Formula  System  Functional  Remark  ΔE_mix vs. isostructural 2D HfSnSe4 and 2D HfSnS4 [meV per atom]
Hf2S3Se5Sn2  free-standing 2D crystal  SCAN  doubtful: it includes the strain energy of another functional's geometry  -1.631
HfS2Se2Sn  free-standing 2D crystal  HSE06  doubtful: it includes the strain energy of another functional's geometry  3.870